DFT results

single Mg adatom on α-cristobalite SiO2(101) with 2.4 OSiMe3 and 2.4 OH per nm², unreacted with the surface
functional: GGA-PBEsol
remark: the same calculation in r2SCAN+rVV10 missed its lab check; an atom lies within the surface
Eb = E_slab + E_atom − E_slab+atom: 0.11 eV

atomic Fe on a single SnS2 sheet (1T polytype, isolated adatom), including any reaction with the surface
functional: rev-vdW-DF2
remark: the same calculation in r2SCAN+rVV10 missed its lab check; it reacts with the surface, and a lower structure may well be missing
Eb = E_slab + E_atom − E_slab+atom: 4.15 eV

Nb/Ge(100)-p(2×2) (single adatom, clean surface with buckled dimers), unreacted with the surface
functional: GGA-PBEsol
remark: the same calculation in r2SCAN+rVV10 missed its lab check; may include a change of the surface itself; the program warned about an electronic state
Eb = E_slab + E_atom − E_slab+atom: 6.51 eV

single Bi adatom on a free monolayer of MoS2, with one top S in 16 missing, unreacted with the surface
functional: HSE06+D3(BJ)//r2SCAN+rVV10
remark: the same calculation in r2SCAN+rVV10 missed its lab check
Eb = E_slab + E_atom − E_slab+atom: 3.73 eV